{"compound": "AlGaCu", "space_group": "#216", "method": "r2SCAN", "crystal density [g cm⁻³]": 5.69, "atomisation energy per atom [eV per atom]": 3.61, "total DOS at the Fermi energy [per eV per atom]": 0.254}
{"compound": "ordered In0.5Ga0.5S", "space_group": "#160", "method": "r2SCAN+rVV10", "calculated minimum vertical gap between the valence and conduction bands [eV]": 1.45}
{"compound": "NiSrSi", "space_group": "#62", "method": "r2SCAN+rVV10", "minimum plasma frequency over polarization directions [eV]": 1.60, "solar absorptivity of a planar surface [%]": 48, "−ε1/ε2 at 633 nm": 0.11, "reflectance at 633 nm [%]": 46, "visible light transmittance of a film 10 nm thick [%]": 43, "difference in reflectivity between polarization directions at a wavelength of 633 nm [points]": 20}
{"compound": "AlCl3", "space_group": "#12", "measured": "refractive index 1.56 (at 589 nm)", "method": "r2SCAN, of the electrons alone", "optical birefringence": 0.098, "refr. index": 1.728}
{"compound": "Ge2ON2", "space_group": "#36", "method": "HSE06", "calculated bandgap energy [eV]": 4.48}
{"compound": "La2C3N6", "space_group": "#167", "method": "r2SCAN, of the electrons alone, at long wavelengths", "refr. index": 1.859, "optical birefringence": 0.491}
{"compound": "AgPtSc2", "space_group": "#225", "system": "wavelength: 633, thickness: 10", "method": "PBEsol, from the optical spectrum", "Drude plasma frequency [eV]": 5.17}
{"compound": "Ir4Rh4Mg", "space_group": "#164", "method": "r2SCAN", "net magnetization [μ_B/atom]": 0.00}
{"compound": "Pb2BaBr2F4", "space_group": "#139", "method": "the Bethe-Salpeter equation (on r2SCAN's bands)", "S1 exciton binding energy (BSE) [eV]": 0.369, "singlet–triplet energy gap ΔEST [meV]": 104.7}
{"compound": "CaPdSb", "space_group": "Pnma", "method": "r2SCAN+rVV10", "calculated bandgap energy [eV]": 0.00}
{"compound": "Sc2CaO4", "space_group": "#227", "measured": "Sc2CaO4 (Pnma): density 3.89 g/cm³", "method": "r2SCAN", "crystal density [g cm⁻³]": 3.46, "E_compound − E_competing phases [meV/atom]": 25, "atomisation energy per atom [eV per atom]": 6.74}
{"compound": "ThCo2B2", "space_group": "I4/mmm", "method": "r2SCAN", "net magnetization [μ_B/atom]": 0.00}
{"compound": "MgS2", "space_group": "#72", "method": "r2SCAN+D3", "crystal density [g cm⁻³]": 2.70, "E_compound − E_competing phases [meV/atom]": 152}
{"compound": "cubic AlPt3", "method": "r2SCAN, from the optical spectrum", "Drude plasma frequency [eV]": 4.75}
{"compound": "CsCl-type AlRh", "method": "r2SCAN", "net magnetization [μ_B/atom]": 0.00}
{"compound": "Cd7Au6F2", "space_group": "#71", "method": "r2SCAN+rVV10", "crystal density [g cm⁻³]": 12.68, "E_compound − E_competing phases [meV/atom]": 65, "atomisation energy per atom [eV per atom]": 2.88, "total DOS at the Fermi energy [per eV per atom]": 0.25}
{"compound": "CuLa3Ge2", "space_group": "#62", "method": "r2SCAN", "highest magnetic moment on any atom [μB]": 0.23, "net magnetization [T]": 0.14, "magnitude of the spin polarization at the Fermi level [%]": 63, "energy of the lowest non-ferromagnetic order relative to the ferromagnetic state [meV per magnetic atom]": 7}
{"compound": "AuKSe", "space_group": "#63", "method": "HSE06", "remark": "without LO-TO splitting", "maximum zone-center phonon frequency (no LO-TO splitting) [1/cm]": 231}
{"compound": "BiCs3Br6", "space_group": "#84", "method": "r2SCAN+rVV10", "lowest optic-mode frequency ω_opt,min [1/cm]": 28, "phonon ω_max [1/cm]": 166}
{"compound": "cubic Laves phase LaAl2", "space_group": "Fd-3m", "method": "r2SCAN", "phonon-limited resistivity at room temperature along the most conductive direction (r2SCAN) [μΩ·cm]": 49.84, "r2SCAN electrical resistivity anisotropy ratio (max/min)": 1, "ρph(77 K) from Ziman's resistivity formula [μΩ·cm]": 7.98, "temperature coefficient of resistivity (TCR) due to electron-phonon scattering at room temperature, calculated with r2SCAN [% per K]": 0.36, "Drude mean free time of electrons at room temperature from the r2SCAN functional [fs]": 6.9, "unscreened plasma frequency ωp from the r²SCAN functional [eV]": 3.77}
{"compound": "alpha-Na2B4O7", "measured": "formation enthalpy -777.7 kcal/mol, or -2.594 eV/atom (298 K, crystalline)", "method": "r2SCAN+rVV10", "enthalpy of formation [eV per atom]": -2.55}
{"compound": "PbK2H2S3", "space_group": "#1", "method": "r2SCAN+rVV10", "crystal density [g cm⁻³]": 3.38, "atomisation energy per atom [eV per atom]": 3.18}
{"compound": "Rh5TiScP2", "space_group": "#123", "system": "wavelength: 405, thickness: 10", "method": "r2SCAN, from the optical spectrum", "Drude plasma frequency [eV]": 3.44}
{"compound": "ReTa", "space_group": "#221", "method": "PBEsol, Reuss's bound at 300 K", "Reuss-averaged bulk modulus at room temperature (PBEsol) [GPa]": 296}
{"compound": "WCs2Te4", "space_group": "#11", "method": "r2SCAN+rVV10", "calculated bandgap energy [eV]": 1.06}
{"compound": "HfCdF6", "space_group": "#225", "method": "r2SCAN", "net magnetization [μ_B/atom]": 0.00}
{"compound": "ZrSiSb", "space_group": "#62", "method": "r2SCAN", "atomic volume [Å3/atom]": 20.6}
{"compound": "Na3As", "space_group": "#225", "measured": "Na3As (P63/mmc): formation enthalpy -217.7 kJ/mol", "method": "r2SCAN+rVV10", "enthalpy of formation [eV per atom]": -0.51}
{"compound": "LiScAl6", "space_group": "Fm-3m", "method": "r2SCAN", "atomic volume [Å3/atom]": 16.7}
{"compound": "LiYSbAs", "space_group": "P4/nmm", "method": "PBEsol", "resistivity of a square wire of width 8 nm at room temperature [μΩ·cm]": 50.8}
{"compound": "Y2BeGe2", "space_group": "P4/mbm", "method": "isotropic Eliashberg theory in PBEsol", "isotropic Eliashberg Tc [K]": 0.1}
{"compound": "ordered Cs0.25Li0.75Cl", "space_group": "#119", "method": "r2SCAN", "largest squared coupling factor of the longitudinal thickness mode [%]": 1.4, "maximum longitudinal piezoelectric coefficient d33 [pC/N]": 5.7, "largest e33 over all crystal orientations [C/m²]": 0.17, "maximum e31,f [C/m²]": 0.17, "maximum piezoelectric voltage constant g33 [mV m/N]": 116.7, "maximum energy harvesting figure of merit e31,f²/ε [GPa]": 0.6}